| crystal | space group | method | result |
|---|---|---|---|
| Li7Nb12S24 | P-1 | DFT-PBEsol | E_form -1.3 eV atom⁻¹ |
| Sn₆AgPd | R3̄ | HSE12 | mean atomic volume 25 Å³/atom |